## BeGeN2 (Pca21)
r²SCAN results
shear modulus: 144 GPa
Young's modulus: 343 GPa

## Cs6BaBr8 (R-3)
r²SCAN+rVV10 results
shear modulus: 5 GPa
Young's modulus: 13 GPa

## AgCdGaTe3 (C222)
r²SCAN+rVV10 results
shear modulus: 15 GPa
Young's modulus: 42 GPa

## hexagonal Bi2Ge2Te5 (P-3m1)
r²SCAN+D4 results
shear modulus: 23 GPa
Young's modulus: 55 GPa

## Zn3V2O8 (Cmce)
r²SCAN+D4 results
shear modulus: 54 GPa
Young's modulus: 142 GPa

## W31In (Fm-3m)
r²SCAN results
shear modulus: 153 GPa
Young's modulus: 394 GPa

## BaPt4GaGe (Cmmm)
r²SCAN+rVV10 results
shear modulus: 58 GPa
Young's modulus: 156 GPa

## PrNb2Ir2 (I4/mmm)
GGA-PBEsol results
shear modulus: 56 GPa
Young's modulus: 150 GPa